Q: What does RPBE//rev-vdW-DF2 give for the reaction Mo((CH3)3CN)2* → Mo(CH3C(CH2)(CH3)N)((CH3)3CN)* + H* on Mo/Si-terminated tetragonal MoSi2(110)?
A: The activation barrier from the adsorbed reactant is 1.89 eV.

Task: estimate the rev-vdW-DF2 result for CNH2* → CNH* + H* on the Al-terminated Ni2Al3(10-11) surface (remark: this method missed its lab check).
Answer: activation barrier from the adsorbed reactant 1.68 eV

Q: What does rev-vdW-DF2 give for the cleavage of CH3CCH* into CH3CC* and H* on the Al/Cu-terminated (101) surface of θ-phase CuAl2 (remark: this method missed its lab check)?
A: The activation barrier from the adsorbed reactant is 1.71 eV and the energy of the transition state relative to the gas-phase reactant is -0.21 eV.

Task: estimate the RPBE//rev-vdW-DF2 result for CH3C(ads) → CH2C(ads) + H(ads) on CoSi2(110) with mixed Co/Si termination.
Answer: activation barrier from the adsorbed reactant 1.10 eV

Task: estimate the rev-vdW-DF2 result for SiH3N(CH3)2* → N(CH3)2* + SiH3* on Si/Mo3Si(110) (Si-terminated substrate, 8.9 added Si/nm²) (1.35 nm² of surface per periodic cell) (remark: this method missed its lab check on clean surfaces' barriers).
Answer: activation barrier from the adsorbed reactant 0.17 eV and energy of the transition state relative to the gas-phase reactant -0.76 eV

Q: What does RPBE//rev-vdW-DF2 give for the reaction SiH4* → SiH3* + H* on Si-terminated PtSi(011) (axes b < a < c) precovered with 6.3 Cl per nm² (1.58 nm² of surface per periodic cell) (remark: the surface itself rearranges; the reactant is unbound in this method, so this means little)?
A: The activation barrier from the adsorbed reactant is 0.86 eV.

Task: estimate the RPBE//rev-vdW-DF2 result for dissociation of adsorbed AlH3F into AlH3* and F* on Al-terminated ZrAl3(110) (D0₂₃ structure).
Answer: activation barrier from the adsorbed reactant 0.07 eV

Task: estimate the rev-vdW-DF2 result for the dissociation of adsorbed AlH(CH3)2 into adsorbed AlH(CH3) and CH3 on the Al/Ni-terminated NiAl(110) surface bearing 2.4 cyclopentadienyl (Cp) per nm² (1.64 nm² of surface per periodic cell) (remark: this method missed its lab check on clean surfaces' barriers; the layer rearranges into a higher form than its reference, and a lower one may exist; the search may have missed a lower arrangement of the layer).
Answer: activation barrier from the adsorbed reactant 0.63 eV

Task: estimate the r2SCAN+rVV10//rev-vdW-DF2 result for C2* decomposition to 2 C* over RuAl(110) with mixed Al–Ru termination (remark: the same calculation in rev-vdW-DF2 missed its lab check; the slab's lower magnetic state isn't used).
Answer: activation barrier from the adsorbed reactant 1.13 eV

Task: estimate the RPBE//rev-vdW-DF2 result for the splitting of surface-bound SiIN(CH3)2 into surface-bound N(CH3)2 and SiI on the Si-terminated (210) face of HfSi (b shortest, a longest).
Answer: activation barrier from the adsorbed reactant 0.76 eV

Q: What does r2SCAN+rVV10//rev-vdW-DF2 give for Rh(hfac)(CO)2* → Rh(hfac)(CO)* + CO* on Rh(111) with 7.6 H atoms nm⁻² preadsorbed (1.57 nm² cell, hfac: hexafluoroacetylacetonate) (remark: the same calculation in rev-vdW-DF2 missed its lab check on clean surfaces' barriers; the barrier may be too high, as the path starts above the reactants' lowest state; the slab's lower magnetic state isn't used)?
A: The activation barrier from the adsorbed reactant is 0.29 eV, the energy of the transition state relative to the gas-phase reactant is -3.61 eV and the energy of the transition state less that on the clean surface, both relative to the gas is 0.21 eV.

Q: What does rev-vdW-DF2 give for the decomposition of surface-bound (CH3)3CNH2 to surface-bound CH3C(CH2)(CH3)NH2 and H on Mo(110) with 10.7 coadsorbed CO per nm² (1.12 nm² of surface per periodic cell) (remark: this method missed its lab check on clean surfaces' barriers)?
A: The activation barrier from the adsorbed reactant is 0.68 eV.